Simulation summary

Compound  Space group  Method  Result
perovskite SmVO3  -  r²SCAN+U  mean Bader charge (Sm) 2.19 e; mean Bader charge (V) 1.93 e; mean Bader charge (O) -1.37 e
LaMgAu4Zn2  R-3m  DFT-r2SCAN  mean Bader charge (La) 1.71 e; mean Bader charge (Mg) 1.63 e; mean Bader charge (Au) -1.05 e; mean Bader charge (Zn) 0.42 e
SrNiIn3 intermetallic  Pnma, no. 62  DFT-r2SCAN  mean Bader charge (Sr) 1.31 e; mean Bader charge (Ni) -0.63 e; mean Bader charge (In) -0.23 e
SrZr(AsO4)2  P-3m1, no. 164  DFT-r2SCAN  mean Bader charge (Sr) 1.71 e; mean Bader charge (Zr) 2.79 e; mean Bader charge (As) 2.89 e; mean Bader charge (O) -1.28 e
La2YBi2 intermetallic  P4/mbm, no. 127  r²SCAN+rVV10  mean Bader charge (La) 1.24 e; mean Bader charge (Y) 0.94 e; mean Bader charge (Bi) -1.71 e
yttrium bismuth sulfide Y2Bi4S9  P-3c1, no. 165  r²SCAN+rVV10  mean Bader charge (Y) 2.04 e; mean Bader charge (Bi) 1.44 e; mean Bader charge (S) -1.09 e
Ba2CoN2  C2/m  DFT-r2SCAN  mean Bader charge (Ba) 1.28 e; mean Bader charge (Co) 0.55 e; mean Bader charge (N) -1.56 e
Ca4AgBi intermetallic  C2/c, no. 15  DFT-r2SCAN  mean Bader charge (Ca) 1.20 e; mean Bader charge (Ag) -2.42 e; mean Bader charge (Bi) -2.38 e
Y5Rh3 intermetallic  P-1, no. 2  DFT-r2SCAN  mean Bader charge (Y) 1.42 e; mean Bader charge (Rh) -2.36 e
LaPd2Bi2 intermetallic  P4/nmm, no. 129  r²SCAN+rVV10  mean Bader charge (La) 1.58 e; mean Bader charge (Pd) -0.71 e; mean Bader charge (Bi) -0.08 e
cesium thallium cerium sulfide Cs3TlCe2S6  C2/m, no. 12  r²SCAN+rVV10  mean Bader charge (Cs) 0.79 e; mean Bader charge (Tl) 0.57 e; mean Bader charge (Ce) 1.96 e; mean Bader charge (S) -1.14 e
marcasite-type NiSe2  Pnnm  DFT-r2SCAN  mean Bader charge (Ni) 0.62 e; mean Bader charge (Se) -0.31 e